DFT results

We ran r2SCAN on Sr7LaO8 (Fm-3m) (spin-orbit: if heavy) and found that its minimum over directions of the phonon-limited resistivity ρ at 300 K (r2SCAN, with SOC correction if any) is 37.39 μΩ·cm, its maximum-to-minimum directional resistivity ratio from r2SCAN with any spin-orbit coupling correction is 1.00, its electrical resistivity due to phonon scattering at 77 K in the Ziman approximation, using r2SCAN with any correction for spin-orbit interaction is 3.13 μΩ·cm, its temperature coefficient of resistivity (TCR) due to electron-phonon scattering at 300 K is 0.410 % per K, its Drude relaxation time at 300 K (r2SCAN, with any spin-orbit correction) is 16.3 fs and its r2SCAN plasma energy including any spin-orbit correction is 2.83 eV.

When LiTi5C4O2 (P-3m1) (spin-orbit: if heavy) is calculated with r2SCAN, the minimum over directions of the phonon-limited resistivity ρ at 300 K (r2SCAN, with SOC correction if any) is 10.41 μΩ·cm, the maximum-to-minimum directional resistivity ratio from r2SCAN with any spin-orbit coupling correction is 84.78, the electrical resistivity due to phonon scattering at 77 K in the Ziman approximation, using r2SCAN with any correction for spin-orbit interaction is 0.63 μΩ·cm, the temperature coefficient of resistivity (TCR) due to electron-phonon scattering at 300 K is 0.529 % per K, the Drude relaxation time at 300 K (r2SCAN, with any spin-orbit correction) is 30.7 fs and the r2SCAN plasma energy including any spin-orbit correction is 3.21 eV.

We ran r2SCAN on Nb3Mo (Fm-3m) (spin-orbit: if heavy) and found that its minimum over directions of the phonon-limited resistivity ρ at 300 K (r2SCAN, with SOC correction if any) is 11.73 μΩ·cm, its maximum-to-minimum directional resistivity ratio from r2SCAN with any spin-orbit coupling correction is 1.00, its electrical resistivity due to phonon scattering at 77 K in the Ziman approximation, using r2SCAN with any correction for spin-orbit interaction is 1.72 μΩ·cm, its temperature coefficient of the phonon-limited resistivity at 300 K (r2SCAN, with any spin-orbit correction) is 0.365 % per K, its Drude relaxation time at 300 K (r2SCAN, with any spin-orbit correction) is 5.6 fs and its r2SCAN plasma energy including any spin-orbit correction is 8.61 eV.

We ran r2SCAN on Co2InP (Pmmn) (spin-orbit: if heavy) and found that its minimum over directions of the phonon-limited resistivity ρ at 300 K (r2SCAN, with SOC correction if any) is 9.04 μΩ·cm, its maximum-to-minimum directional resistivity ratio from r2SCAN with any spin-orbit coupling correction is 2.20, its electrical resistivity due to phonon scattering at 77 K in the Ziman approximation, using r2SCAN with any correction for spin-orbit interaction is 1.83 μΩ·cm, its temperature coefficient of the phonon-limited resistivity at 300 K (r2SCAN, with any spin-orbit correction) is 0.375 % per K, its Drude relaxation time at 300 K (r2SCAN, with any spin-orbit correction) is 18.4 fs and its r2SCAN plasma energy including any spin-orbit correction is 4.60 eV.

We ran r2SCAN on Sc2TcCu (Pmma) and found that its minimum over directions of the phonon-limited resistivity ρ at 300 K (r2SCAN, with SOC correction if any) is 26.55 μΩ·cm.

We ran r2SCAN on Rh3Zn2Al (Cmmm) (spin-orbit: if heavy) and found that its minimum over directions of the phonon-limited resistivity ρ at 300 K (r2SCAN, with SOC correction if any) is 3.79 μΩ·cm, its maximum-to-minimum directional resistivity ratio from r2SCAN with any spin-orbit coupling correction is 1.16, its phonon contribution to the electrical resistivity at 77 K (Ziman formula) is 0.61 μΩ·cm, its temperature coefficient of the phonon-limited resistivity at 300 K (r2SCAN, with any spin-orbit correction) is 0.366 % per K, its Drude relaxation time at 300 K (r2SCAN, with any spin-orbit correction) is 31.4 fs and its r2SCAN plasma energy including any spin-orbit correction is 6.20 eV.

When Y2ZrNb2B10 (P6mm) (spin-orbit: if heavy) is calculated with r2SCAN, the minimum over directions of the phonon-limited resistivity ρ at 300 K (r2SCAN, with SOC correction if any) is 9.59 μΩ·cm, the maximum-to-minimum directional resistivity ratio from r2SCAN with any spin-orbit coupling correction is 2.01, the electrical resistivity due to phonon scattering at 77 K in the Ziman approximation, using r2SCAN with any correction for spin-orbit interaction is 0.61 μΩ·cm, the temperature coefficient of the phonon-limited resistivity at 300 K (r2SCAN, with any spin-orbit correction) is 0.517 % per K, the Drude relaxation time at 300 K is 30.4 fs and the r2SCAN plasma frequency is 3.74 eV.

We ran r2SCAN on B2 TiRu (Pm-3m) (spin-orbit: if heavy) and found that its minimum over directions of the phonon-limited resistivity ρ at 300 K (r2SCAN, with SOC correction if any) is 5.27 μΩ·cm, its maximum-to-minimum directional resistivity ratio from r2SCAN with any spin-orbit coupling correction is 1.00, its electrical resistivity due to phonon scattering at 77 K in the Ziman approximation, using r2SCAN with any correction for spin-orbit interaction is 0.47 μΩ·cm, its temperature coefficient of the phonon-limited resistivity at 300 K (r2SCAN, with any spin-orbit correction) is 0.398 % per K, its Drude relaxation time at 300 K is 41.6 fs and its r2SCAN plasma frequency is 4.73 eV.

When Ca2Y3N4 (R-3m) (spin-orbit: if heavy) is calculated with r2SCAN, the minimum over directions of the phonon-limited resistivity ρ at 300 K (r2SCAN, with SOC correction if any) is 8.37 μΩ·cm, the maximum-to-minimum directional resistivity ratio from r2SCAN with any spin-orbit coupling correction is 225.16, the electrical resistivity due to phonon scattering at 77 K in the Ziman approximation, using r2SCAN with any correction for spin-orbit interaction is 0.85 μΩ·cm, the temperature coefficient of the phonon-limited resistivity at 300 K (r2SCAN, with any spin-orbit correction) is 0.429 % per K, the Drude relaxation time at 300 K (r2SCAN, with any spin-orbit correction) is 108.7 fs and the r2SCAN plasma energy including any spin-orbit correction is 1.90 eV.

When ZrNbSe2 (P-6m2) (spin-orbit: if heavy) is calculated with r2SCAN, the minimum over directions of the phonon-limited resistivity ρ at 300 K (r2SCAN, with SOC correction if any) is 28.49 μΩ·cm, the maximum-to-minimum directional resistivity ratio from r2SCAN with any spin-orbit coupling correction is 1.43, the electrical resistivity due to phonon scattering at 77 K in the Ziman approximation, using r2SCAN with any correction for spin-orbit interaction is 6.25 μΩ·cm, the temperature coefficient of the phonon-limited resistivity at 300 K (r2SCAN, with any spin-orbit correction) is 0.356 % per K, the Drude relaxation time at 300 K (r2SCAN, with any spin-orbit correction) is 8.2 fs and the r2SCAN plasma energy including any spin-orbit correction is 4.09 eV.